We ran r²SCAN on Ag at the Pd position (site 3 of 4) in Al₂Pd₉Ti (space group P4/mmm) (1 in 36) and found that its lattice parameter along the a axis is 3.902 Å, its unit-cell parameter c is 11.54 Å, its average distance from the dopant site to its 12 nearest neighbors is 2.774 Å and its relative change in mean atomic volume is 0.328 %.

When Au₃BaGe (space group C2/m) is calculated with r²SCAN, the lattice parameter along the a axis is 9.227 Å, the lattice constant b is 9.261 Å and the unit-cell parameter c is 5.501 Å.

We ran r²SCAN+D3(BJ) on Te substituting for S (site 1 of 4) in Ga5Al3Se4S4 (space group P3m1) (1 in 12) and found that its lattice parameter along the a axis is 3.682 Å, its unit-cell parameter c is 32.09 Å, its average distance from the dopant site to its 3 nearest neighbors is 2.629 Å and its relative change in mean atomic volume is 1.931 %.

We ran r²SCAN on Si at the P position (site 1 of 3) in In₇N₃P₃As (space group Cm) (1 in 6) and found that its lattice parameter along the a axis is 13.08 Å, its lattice constant b is 3.836 Å, its unit-cell parameter c is 11.91 Å, its average distance from the dopant site to its 4 nearest neighbors is 2.559 Å and its relative change in mean atomic volume is 0.434 %.

When Mo3CAs (space group Cmcm) is calculated with r²SCAN, the lattice parameter along the a axis is 3.133 Å, the lattice constant b is 10.94 Å, the unit-cell parameter c is 7.964 Å, the ρ_calc is 9.124 g/cm^3, the mean nearest-neighbour distance is 2.192 Å and the average distance between As and its 8 nearest neighbours is 2.671 Å.

When Zn at the Hg position in Hg₂As₃Br (space group C2/c) (1 in 12) is calculated with r²SCAN, the lattice parameter along the a axis is 8.151 Å, the lattice constant b is 9.365 Å, the unit-cell parameter c is 8.218 Å, the average distance from the dopant site to its 2 nearest neighbors is 2.494 Å and the relative change in mean atomic volume is -1.054 %.

We ran GGA-PBEsol on GaInSTe (space group Pm) and found that its lattice parameter along the a axis is 4.811 Å, its lattice constant b is 4.049 Å and its unit-cell parameter c is 10.60 Å.

When Zn₆Au₂Pd (space group C2/m) is calculated with r²SCAN, the lattice parameter along the a axis is 8.986 Å, the lattice constant b is 3.759 Å, the unit-cell parameter c is 8.366 Å, the ρ_calc is 11.21 g/cm^3, the mean nearest-neighbour distance is 2.660 Å and the interaxial angle β in the conventional cell is 110.6 deg.

We ran r²SCAN on Ga substituting for Cd (site 2 of 2) in BeCd3S4 (space group I-42m) (1 in 12) and found that its lattice parameter along the a axis is 5.643 Å, its unit-cell parameter c is 11.05 Å, its average distance from the dopant site to its 4 nearest neighbors is 2.410 Å and its relative change in mean atomic volume is -0.249 %.

We ran r²SCAN on Zr at the W position in GaRh₉W₂ (space group P4/mmm) (1 in 8) and found that its lattice parameter along the a axis is 3.838 Å, its unit-cell parameter c is 11.48 Å, its average distance from the dopant site to its 12 nearest neighbors is 2.766 Å and its relative change in mean atomic volume is 0.612 %.

We ran r²SCAN on LaOH (space group F4̄3m) and found that its lattice parameter along the a axis is 5.673 Å.

When Cd at the Fe position in NbFeSr₂O₆ (space group Fm3̄m) (1 in 4) is calculated with r²SCAN, the lattice parameter along the a axis is 8.024 Å, the average distance from the dopant site to its 6 nearest neighbors is 2.120 Å and the relative change in mean atomic volume is 2.640 %.

When Ag at the Mg position in MgNaSb (space group P4/nmm) (1 in 16) is calculated with r²SCAN, the lattice parameter along the a axis is 4.613 Å, the unit-cell parameter c is 7.668 Å, the average distance from the dopant site to its 12 nearest neighbors is 3.204 Å and the relative change in mean atomic volume is -0.802 %.

We ran r²SCAN on Sn at the Ga position in GaInLa₂ (space group P4/mmm) (1 in 8) and found that its lattice parameter along the a axis is 3.859 Å, its unit-cell parameter c is 7.823 Å, its average distance from the dopant site to its 8 nearest neighbors is 3.347 Å and its relative change in mean atomic volume is 0.910 %.

We ran GGA-PBEsol on B substituting for Ge (site 3 of 4) in a sheet of Ge4SSe3 (1 in 16) and found that its lattice parameter along the a axis is 3.809 Å, its lattice constant b is 8.363 Å, its vertical distance between the top and bottom atoms is 2.636 Å, its average distance from the dopant site to its 3 nearest neighbors is 1.990 Å and its ΔA_atom/A_atom is 0.609 %.

We ran r²SCAN on Ga at the Zn position in ZnMg₃O₄ (space group P4̄3m) (1 in 4) and found that its lattice parameter along the a axis is 4.571 Å, its average distance from the dopant site to its 4 nearest neighbors is 1.904 Å and its relative change in mean atomic volume is 1.044 %.

We ran r²SCAN on Ti at the Sc position in CsCl-type CoSc (1 in 16) (remark: doubtful) and found that its lattice parameter along the a axis is 3.124 Å, its average distance from the dopant site to its 8 nearest neighbors is 2.627 Å and its relative change in mean atomic volume is -0.803 %.

We ran GGA-PBEsol on a (100) film of Rb2AuCuTe2 (about 8 Å thick (on the ordered crystal's own axes)) and found that its lattice parameter along the a axis is 5.301 Å, its lattice constant b is 5.388 Å, its mean nearest-neighbour distance is 2.870 Å and its vertical distance between the top and bottom atoms is 4.318 Å.

When Ti3In (space group Cmcm) is calculated with r²SCAN, the lattice parameter along the a axis is 5.902 Å, the lattice constant b is 10.22 Å, the unit-cell parameter c is 4.774 Å, the ρ_calc is 5.958 g/cm^3, the mean nearest-neighbour distance is 2.929 Å and the average distance between In and its 12 nearest neighbours is 2.945 Å.

When As substituting for Te in PbCdSeTe (space group R3m) (1 in 7) is calculated with r²SCAN, the lattice parameter along the a axis is 4.424 Å, the unit-cell parameter c is 23.29 Å, the average distance from the dopant site to its 3 nearest neighbors is 2.646 Å and the relative change in mean atomic volume is -1.843 %.

We ran r²SCAN on Cd at the Al position (next to 5 Al and 6 Cu) in η2-CuAl (space group C2/m) (1 in 15) and found that its lattice parameter along the a axis is 12.04 Å, its lattice constant b is 4.074 Å, its unit-cell parameter c is 6.903 Å, its average distance from the dopant site to its 11 nearest neighbors is 2.792 Å and its relative change in mean atomic volume is 1.334 %.

When Nb at the Ti position in Cu₂Ti (space group P6/mmm) (1 in 9) is calculated with r²SCAN, the lattice parameter along the a axis is 4.227 Å, the unit-cell parameter c is 2.526 Å, the average distance from the dopant site to its 14 nearest neighbors is 2.721 Å and the relative change in mean atomic volume is 0.558 %.

When Ta at the Ti position in PdTiSi (space group P6̄2m) (1 in 9) is calculated with r²SCAN, the lattice parameter along the a axis is 6.406 Å, the unit-cell parameter c is 3.736 Å, the average distance from the dopant site to its 11 nearest neighbors is 2.823 Å and the relative change in mean atomic volume is 0.161 %.

We ran r²SCAN on Ag2HgSiS4 (space group Pmn21) and found that its lattice parameter along the a axis is 7.667 Å, its lattice constant b is 7.038 Å and its unit-cell parameter c is 6.636 Å.